| crystal | symmetry | functional | remark | energy of mixing from SiC and SnC in the F-43m structure [meV/atom] |
|---|---|---|---|---|
| SnSi3C4 | P-43m | AM05 | doubtful: it includes the strain energy of another functional's geometry | 88.50 |